Crystal	Symmetry	Case	Method	Remark	Result
LiSbS2	#156	-	DFT (r2SCAN)	-	formation energy -0.7 eV per atom
beta-GaAlO3	#12	(010) biaxial strain, ε = -1.2%	DFT (PBE)	-	energy relative to the unstrained cell 3.931 meV/atom; mean in-plane stress, positive in tension -4.883 GPa
Sn2SSe	-	ultrathin sheet, uniaxially strained by -1.2% along a shortest lattice vector	SCAN	doubtful	ionization energy 4.5 eV
Ir2Au2Ga3Al3	Pm	+1.6% uniaxial strain along [001], other dimensions held	DFT (PBE)	-	density of states within about 0.2 eV of the Fermi level 0.215 states/eV per atom
Au2MnF6	#136	-	PBE+U	-	lattice constant a 5.034 Å; lattice constant c 10.96 Å
Ni2PBr	P-6m2	-	rev-vdW-DF2	-	formation energy 0.0 eV per atom
monoclinic magnesium tungstate	-	-	DFT (PBEsol)	-	electron effective mass 2.27 electron masses
In5AlP6	P-4m2	at 3 GPa	DFT (PBEsol)	-	lowest optical phonon at the zone centre (negative if imaginary) 45.19 cm⁻¹